Calculated properties

## Zn2Cd2MgTe5 [R3m]
r²SCAN+D3(BJ) results
remark: doubtful: it includes the strain energy of another functional's geometry
energy of formation: -0.61 eV/atom